Calculated properties

GGA-PBEsol run on cubic U3Ni3Sb4 (I-43d, No. 220) finished: ΔEf = -0.4 eV atom⁻¹
r2SCAN+rVV10 run on tetragonal LiBa2ScSi2 (P-4m2, No. 115) finished: shear modulus of elasticity = 22 GPa, elastic modulus = 55 GPa
HSE run on monoclinic RbK6Li5Ba5Zn6GeF36 (Cm, No. 8) finished: theoretical band gap = 5.4 eV
r²SCAN run on monoclinic Fe2Ni3Al (C2/m, No. 12) finished: ΔEf = -0.3 eV atom⁻¹
r2SCAN+rVV10 run on tetragonal Ru4ZnAl2Sn (P4/mmm, No. 123), (111)-oriented surface finished: WF = 4.5 eV
HSE run on NiAs-type magnesium sulphide (P63/mmc, No. 194) finished: ΔEf = -1.6 eV atom⁻¹ [experiment: MgS (niningerite, Fm-3m): formation enthalpy = -348 kJ/mol (298.15 K)]
r2SCAN+rVV10 run on Nb22S36F7 (Cm) finished: ΔEf = -1.5 eV atom⁻¹
RPBE run on CsIn3Br6 (Pnnm), (001) surface (remark: relaxed again into space group P2_1/c, with a volume 32% larger than its try's) finished: H adsorption energy (RPBE) = 1.08 eV
r²SCAN run on orthorhombic Pt2CuB (Immm, No. 71), (010)-oriented surface finished: specific surface energy = 1.7 J/m2
r2SCAN+rVV10 run on hexagonal CsNaSe2 (P63/mmc, No. 194), (10-10)-oriented surface finished: VBM depth below vacuum (semi-local functional) = 3.46 eV, semilocal EA = 2.65 eV
r2SCAN+rVV10 run on monoclinic LiPrO2 (P21/c, No. 14) finished: V/N = 13 Å³ per atom
r2SCAN+U run on orthorhombic LiMg2Al2VO8 (Imm2, No. 44) finished: total magnetic moment per atom = 0.0 μB/atom
the study of a defect (r2SCAN+rVV10, along one configuration coordinate) run on orthorhombic GeS2 (germanium(IV) sulfide) (Ibam, No. 72), S-site P (P(S)) finished: room-temperature spectral width of the acceptor emission = 0.33 eV, defect Huang-Rhys factor S = 8.5
HSE run on tetragonal CsKNa2Li12Si4O16 (I4/m, No. 87) finished: theoretical band gap = 6.7 eV
r²SCAN run on Tb2CdS4 (Fd-3m) finished: shear modulus of elasticity = 24 GPa, elastic modulus = 65 GPa
HSE run on InGa7Sb8 (F-43m) finished: theoretical band gap = 0.6 eV